Simulation summary

formula, symmetry, case, theory, remark, result
trigonal MgRh2Zn3Si2, "P3m1, no. 156", "germanium substitutional on silicon (site 1 of 2), 1 in every 8 substituted", DFT (PBEsol), -, density of electronic states g(E) within roughly 0.4 eV on either side of the Fermi level 0.209 states/eV per atom
rhombohedral IrRhNi2Al4, "R-3m, no. 166", "(11-20) surface, d_slab = 6.2 Å", r2SCAN+rVV10, -, surface energy γ 1.94 J/m^2
CdHgTe2, -, "(001) film, about 12 Å thick (on the ordered crystal's own axes)", WC, -, VBM depth below vacuum 4.79 eV
triclinic CsInBr3, "P-1, no. 2", -, hybrid DFT (HSE06), -, calculated largest energy gap near the Fermi level 3.686 eV; calculated energy separation between the highest filled and lowest empty states 3.686 eV
tetragonal Ba2SeTe, "P4/mmm, no. 123", "(110) surface, d_slab = 10.1 Å", HISS+SOC, -, calculated band gap 2.59 eV
Mg3Sc2Ru, P4/mmm, "Ca substituting for Mg (next to 12 Mg), 1 in 27", DFT (r2SCAN), -, density of electronic states g(E) within roughly 0.4 eV on either side of the Fermi level 0.423 states/eV per atom
orthorhombic In2GaBSb4, "Pmm2, no. 25", "neutral gallium-on-indium antisite, 32-atom supercell, elemental reference states", DFT (r2SCAN), -, defect formation energy -0.13 eV
tetragonal GdSnO, "P4/nmm, no. 129", "neutral vacancy on the gadolinium sublattice, 24 atoms/cell", r2SCAN+SOC, doubtful, density of electronic states g(E) within roughly 0.4 eV on either side of the Fermi level 0.293 states/eV per atom
CuInGa4O8, F-43m, "neutral O vacancy (next to 3 Ga and 1 In), 28-atom cell", DFT (r2SCAN), -, density of electronic states g(E) within roughly 0.4 eV on either side of the Fermi level 0.361 states/eV per atom; net spin magnetic moment per cell 0.000 Bohr magnetons; max. atomic spin moment ms 0.000 Bohr magnetons
orthorhombic SrNi2Si, "Pmmn, no. 59", "(100) surface, d_slab = 4.0 Å", SG4, -, density of electronic states g(E) within roughly 0.2 eV on either side of the Fermi level 0.434 states/eV per atom
tetragonal MgRh4Ge6, "I-42m, no. 121", "neutral vacancy on the rhodium sublattice, 33-atom supercell, elemental reference states", PET-OMat-S (machine-learned potential), -, defect formation energy 2.21 eV
orthorhombic Zr3ZnN, "Cmcm, no. 63", "neutral vacancy on the zirconium sublattice (15-fold site), 30 atoms/cell", DFT (r2SCAN), doubtful: a label or description may not fit the structure that was computed, average nearest-neighbor outward relaxation at the defect site 0.162 angstrom